Compound & Space group & Functional & Elastic constant C11 [GPa] & Elastic constant C12 [GPa] & Elastic constant C13 [GPa] & Elastic constant C33 [GPa] & Elastic constant C44 [GPa] & Elastic constant C14 [GPa] \\
\hline
Dy(HCO2)3 & R3m & r²SCAN & 157 & 83.3 & 57.4 & 146 & 38.5 & -8.3 \\